diamond (carbon), beryllium–beryllium defect pair (BeC–BeC), charge +1, spin 1/2, about Cs symmetry, nucleus: Be with 3 C at 1.80 to 1.86 Å and 1 Be at 1.84 Å, part of the defect, 1.8 Å from the atom with the most spin | HSE06 hybrid DFT | principal ⁹Be hyperfine coupling smallest in magnitude 3.97 MHz | ⁹Be hyperfine tensor principal value intermediate in absolute size 9.48 MHz | largest-magnitude principal ⁹Be hyperfine value 10.2 MHz